* bare WC(0001), ending in W, ordered monolayer of the phosphonic acid C12H27O3P (R-PO(OH)2 → RPO3H* + ½ H2, R = dodecyl), 3.9 molecules per nm², 2 per cell: rev-vdW-DF2 number of gauche bonds in the tails 0 per cell, mean number of bonds to the surface 3 per molecule, mean bond length from the molecule's O to the surface's W 2.26 Å